We ran HSE06 + one-dimensional multiphonon theory on a chromium substitutional on indium (Cr$_{In}$) in bixbyite diindium trioxide (at the In site with 6 O neighbors (average distance 2.19 Å), spin moment 2 μB in the +1 charge state and 3 μB in the 0 charge state, with the 0 charge state in a metastable structure) (remark: other routes probably dominate; such values missed their lab check badly, and real capture can be far faster) and found that its direct multiphonon electron capture cross-section at 300 K, charge state +1 is 3.8e-17 cm², its direct multiphonon electron capture cross-section at 150 K, charge state +1 is 8.5e-17 cm², its direct multiphonon electron capture cross-section at 450 K, charge state +1 is 2.2e-17 cm², its electron trapping coefficient at 300 K via direct multiphonon emission, trap charge state +1 prior to capture is 9.5e-10 cm³/s and its thermal activation energy of σ$_{n}$ near 300 K, electron capture at q = +1 is -0.03 eV.
We ran HSE06 + one-dimensional multiphonon theory on Ti on Hf's site in monoclinic HfO2 (space group P21/c) (net spin 0 μB at charge 0 and 1 μB at charge -1) (remark: such values missed their lab check badly, and real capture can be far faster) and found that its direct multiphonon electron capture cross-section at 300 K, charge state 0 is 2.1e-16 cm², its direct multiphonon electron capture cross-section at 150 K, charge state 0 is 1.7e-16 cm², its direct multiphonon electron capture cross-section at 450 K, charge state 0 is 3.5e-16 cm², its electron trapping coefficient at 300 K via direct multiphonon emission, trap charge state 0 prior to capture is 2e-09 cm³/s and its thermal activation energy of σ$_{n}$ near 300 K, electron capture at q = 0 is 0.02 eV.
When a missing gallium atom (V$_{Ga}$) in monoclinic gallium sesquioxide (at the Ga site with 4 O neighbors (average distance 1.84 Å), spin moment 2 μB in the -1 charge state and 1 μB in the -2 charge state, with the -2 charge state in a metastable structure) is calculated with HSE06 + one-dimensional multiphonon theory (remark: one charge is never the lowest (negative U); the carrier changes its orbital on the way; the host also self-traps holes; from an extrapolated curve; other routes probably dominate; such values missed their lab check badly, and real capture can be far faster), the hole trapping cross-section at 300 K, direct multiphonon mechanism, trap charge -2 before capture is 1.3e-16 cm², the hole trapping cross-section at 150 K, direct multiphonon mechanism, trap charge -2 before capture is 8e-17 cm², the hole trapping cross-section at 450 K, direct multiphonon mechanism, trap charge -2 before capture is 2.7e-16 cm², the nonradiative hole capture coefficient at 300 K, direct multiphonon emission, for a centre initially in charge state -2 is 8e-10 cm³/s and the E$_{a}$(σ$_{p}$) near 300 K, q = -2 before capture is 0.04 eV.
When carbon in an interstitial position (C$_{i}$) in low quartz (silicon(IV) oxide) (M$_{tot}$ = 1 μ_B at q = -1, M$_{tot}$ = 0 μ_B at q = -2) is calculated with HSE06 + one-dimensional multiphonon theory (remark: the repulsion is overstated; depends on where the coupling is taken; such values missed their lab check badly, and real capture can be far faster), the direct multiphonon electron capture cross-section at 300 K, charge state -1 is 6.2e-21 cm², the direct multiphonon electron capture cross-section at 150 K, charge state -1 is 2.6e-22 cm², the direct multiphonon electron capture cross-section at 450 K, charge state -1 is 2.7e-20 cm², the electron trapping coefficient at 300 K via direct multiphonon emission, trap charge state -1 prior to capture is 1e-13 cm³/s and the thermal activation energy of σ$_{n}$ near 300 K, electron capture at q = -1 is 0.10 eV.
When B on Si's site next to interstitial Ni in diamond cubic Si (space group Fd-3m) (net spin 1 μB at charge 0 and 0 μB at charge -1) is calculated with HISS + one-dimensional multiphonon theory with HSE06 coupling (remark: from an extrapolated curve; other routes probably dominate; such values missed their lab check badly, and real capture can be far faster), the hole trapping cross-section at 300 K, direct multiphonon mechanism, trap charge -1 before capture is 5.3e-22 cm².
When gold in an interstitial position (Au$_{i}$) in beta-trisilicon tetranitride (M$_{tot}$ = 1 μ_B at q = 0, M$_{tot}$ = 0 μ_B at q = -1) is calculated with r²SCAN + one-dimensional multiphonon theory with HSE06 coupling (remark: such values missed their lab check badly, and real capture can be far faster), the direct multiphonon electron capture cross-section at 300 K, charge state 0 is 9e-21 cm².
When the nitrogen–vacancy pair (V$_{Ge}$–N$_{Ge}$) in germanium-I (M$_{tot}$ = 0 μ_B at q = -1, M$_{tot}$ = 1 μ_B at q = -2) is calculated with DD-r²SCAN + one-dimensional multiphonon theory with HSE06 coupling (remark: the spin is unsure; depends on the cell's size; other routes probably dominate; such values missed their lab check badly, and real capture can be far faster), the direct multiphonon electron capture cross-section at 300 K, charge state -1 is 3.6e-18 cm².
We ran HISS + one-dimensional multiphonon theory with HSE06 coupling on Ga on Zn's site next to a vacancy of O in InGaZnO4 (space group P2/m) (with its cations ordered, on the O site with 3 In + 1 Zn neighbours at a mean 2.12 Å, net spin 1 μB at charge +2 and 0 μB at charge +1, in a metastable form at charge +1) (remark: one charge is never the lowest (negative U); the pair isn't bound at some charges; one vibration describes it poorly; such values missed their lab check badly, and real capture can be far faster) and found that its hole trapping cross-section at 300 K, direct multiphonon mechanism, trap charge +1 before capture is 4.5e-24 cm².
We ran HISS + one-dimensional multiphonon theory with HSE06 coupling on a tungsten substitutional on hafnium (W$_{Hf}$) in ordered Hf$_{0.5}$Zr$_{0.5}$O$_{2}$ (space group Pc) (M$_{tot}$ = 2 μ_B at q = 0, M$_{tot}$ = 3 μ_B at q = -1) (remark: from an extrapolated curve; such values missed their lab check badly, and real capture can be far faster) and found that its direct multiphonon electron capture cross-section at 300 K, charge state 0 is 3.9e-16 cm².
We ran r²SCAN + one-dimensional multiphonon theory with HSE06 coupling on interstitial Ag in wurtzite GaN (space group P63mc) (net spin 1 μB at charge +2 and 0 μB at charge +1) (remark: one charge would lose its carrier to a band; such values missed their lab check badly, and real capture can be far faster) and found that its hole trapping cross-section at 300 K, direct multiphonon mechanism, trap charge +1 before capture is 3.4e-21 cm².
When interstitial C in wurtzite AlN (space group P63mc) (net spin 0 μB at charge +4 and 1 μB at charge +3) is calculated with DD-r²SCAN + one-dimensional multiphonon theory with HSE06 coupling (remark: one charge is never the lowest (negative U); the same atoms are lower as another defect; an unsure charge correction; the repulsion is overstated; such values missed their lab check badly, and real capture can be far faster), the hole trapping cross-section at 300 K, direct multiphonon mechanism, trap charge +3 before capture is 2.1e-23 cm².
When a bromine substitutional on oxygen (Br$_{O}$) in alpha-aluminum(III) oxide (space group R$\bar{3}$c) (M$_{tot}$ = 2 μ_B at q = +3, M$_{tot}$ = 1 μ_B at q = +2) is calculated with HISS + one-dimensional multiphonon theory with HSE06 coupling (remark: one charge is never the lowest (negative U); the spin is unsure; the repulsion is overstated; such values missed their lab check badly, and real capture can be far faster), the hole trapping cross-section at 300 K, direct multiphonon mechanism, trap charge +2 before capture is 3.1e-22 cm².
When an osmium substitutional (Os$_{C}$) in carbon (space group Fd$\bar{3}$m) (M$_{tot}$ = 1 μ_B at q = +1, M$_{tot}$ = 0 μ_B at q = 0) is calculated with r²SCAN + one-dimensional multiphonon theory with HSE06 coupling (remark: one charge would lose its carrier to a band; other routes probably dominate; such values missed their lab check badly, and real capture can be far faster), the hole trapping cross-section at 300 K, direct multiphonon mechanism, trap charge 0 before capture is 1.6e-22 cm².
We ran DD-r²SCAN + one-dimensional multiphonon theory with HSE06 coupling on cobalt in an interstitial position (Co$_{i}$) in 4H-carborundum (space group P6$_{3}$mc) (M$_{tot}$ = 1 μ_B at q = 0, M$_{tot}$ = 0 μ_B at q = -1) (remark: one charge is never the lowest (negative U); other routes probably dominate; such values missed their lab check badly, and real capture can be far faster) and found that its direct multiphonon electron capture cross-section at 300 K, charge state 0 is 6e-20 cm².
We ran HSE06 + one-dimensional multiphonon theory on a missing oxygen atom (V$_{O}$) in B4 zinc monoxide (M$_{tot}$ = 1 μ_B at q = +1, M$_{tot}$ = 0 μ_B at q = 0) (remark: one charge is never the lowest (negative U); from an extrapolated curve; near or past the s-wave limit, so it only shows fast capture; such values missed their lab check badly, and real capture can be far faster) and found that its direct multiphonon electron capture cross-section at 300 K, charge state +1 is 3.9e-12 cm², its direct multiphonon electron capture cross-section at 150 K, charge state +1 is 9.2e-12 cm², its direct multiphonon electron capture cross-section at 450 K, charge state +1 is 2.3e-12 cm², its electron trapping coefficient at 300 K via direct multiphonon emission, trap charge state +1 prior to capture is 9.2e-05 cm³/s and its thermal activation energy of σ$_{n}$ near 300 K, electron capture at q = +1 is -0.03 eV.
When Re on Zr's site in monoclinic ZrO2 (space group P21/c) (net spin 0 μB at charge +3 and 1 μB at charge +2) is calculated with r²SCAN + one-dimensional multiphonon theory with HSE06 coupling (remark: the host also self-traps holes; the repulsion is overstated; such values missed their lab check badly, and real capture can be far faster), the hole trapping cross-section at 300 K, direct multiphonon mechanism, trap charge +2 before capture is 3.2e-22 cm².
When a vacancy of Si in Si2N2O (space group Cmc21) (net spin 0 μB at charge 0 and 1 μB at charge -1, in a metastable form at charge -1) is calculated with r²SCAN + one-dimensional multiphonon theory with HSE06 coupling (remark: one charge is never the lowest (negative U); other routes probably dominate; such values missed their lab check badly, and real capture can be far faster), the hole trapping cross-section at 300 K, direct multiphonon mechanism, trap charge -1 before capture is 2.5e-18 cm².
When a gallium substitutional on phosphorus (Ga$_{P}$) in ZB indium monophosphide (M$_{tot}$ = 3 μ_B at q = +1, M$_{tot}$ = 2 μ_B at q = 0) is calculated with r²SCAN + one-dimensional multiphonon theory with HSE06 coupling (remark: the same atoms are lower as another defect; the spin is unsure; such values missed their lab check badly, and real capture can be far faster), the hole trapping cross-section at 300 K, direct multiphonon mechanism, trap charge 0 before capture is 2.8e-14 cm².